DFT results

GGA-PBEsol predicts that KCu₄In₆ in P6̄m2 (same cell size and shape as KAu₄In₆) has a density of states within about 0.4 eV of the Fermi level of 0.343 states/eV per atom. PBE+D3(BJ) predicts that B₄N₃P in Pmm2 has a calculated band gap of 0.3 eV. CHGNet 0.3.0+D3(BJ) (machine-learned potential) predicts that Sb₂Te₃ in R3̄m (biaxial ε∥ = +2%, (0001) plane) has an energy relative to the unstrained cell of 1.108 meV/atom and a mean in-plane stress, positive in tension of 0.238 GPa. r2SCAN+D3(BJ) predicts that ordered Mg₀.₅Zn₀.₅O in C2/m has an energy of formation of -2.3 eV/atom. Measurements on SnO2 (P42/mnm) find a density of 7 g/cm³ (288 to 298 K). GGA-PBEsol predicts that SnO₂ in P3₁21 has a density of 5.071 g/cm³, a mean distance to the nearest neighbour of 1.957 Å, a lattice constant a of 5.228 Å, a lattice constant c of 6.256 Å and a mean distance from the Sn site to its 4 nearest neighbours of 1.963 Å. GGA-PBEsol predicts that Zn₃S₂Se in P3m1 has a lattice constant a of 3.854 Å, a lattice constant c of 18.93 Å, a density of 4.625 g/cm³ and a mean distance to the nearest neighbour of 2.339 Å. GGA-PBE gives VAlO₃ in R3c (collinear AFM, moments changing sign from one (0001) plane to the next) (remark: doubtful: the gap is so narrow that the bands may be crossed or inverted) a calculated band gap of 0.1 eV. PET-OMat-S (machine-learned potential) gives cubic PbZrO₃ in Pm3̄m (P = 4 GPa) (remark: without LO-TO splitting) a top optical phonon of 551 cm-1. PBE+D3(BJ) predicts that orthorhombic As (P = 2 GPa) has a density of states within about 0.2 eV of the Fermi level of 0.110 states/eV per atom. r²SCAN predicts that Eu₂HgIn in Fm3̄m (remark: doubtful) has a density of states within about 0.2 eV of the Fermi level of 1.453 states/eV per atom and a spin polarisation near the Fermi level of 56.89 %. GGA-PBEsol predicts that double perovskite Ba₂CaWO₆ in Fm3̄m (biaxial ε∥ = -1.6%, (001) plane) has a density of 6.854 g/cm³, a mean distance to the nearest neighbour of 2.150 Å, a shortest distance from Ca to its first shell of neighbours of 2.214 Å, a longest distance from Ca to its first shell of neighbours of 2.291 Å and a strain normal to the (001) plane of 0.859 %. GGA-PBEsol gives ordered W₀.₅Mo₀.₅ in R3̄m a volume of 16 Å³/atom. LAK gives YScTaNbO₈ in P2 (-1.2% uniaxial strain parallel to [001]) a hole mass (harmonic mean over directions) of 1.985 m_e. rigid-ion Morse (force field) predicts that ordered Mg₀.₅Zn₀.₅SiO₃ in R3 (remark: without LO-TO splitting) has a top optical phonon of 920 cm-1. r²SCAN predicts that a sheet of Sb2S3 (+2% uniaxial strain in its plane, at right angles to a shortest lattice vector, other dimensions held) has an electron affinity of 4.1 eV. GGA-PBE gives PtAu₃ in Pm3̄m (same cell size and shape as Ru₃Pt) (remark: doubtful) a density of states within about 0.2 eV of the Fermi level of 0.392 states/eV per atom, a mean Fermi velocity of 7.326 10⁵ m/s, a shear modulus (Hill average) of 74.38 GPa, a Young's modulus (Hill average) of 212.1 GPa, an elastic constant C11 of 517.8 GPa and an elastic constant C44 of 134.4 GPa.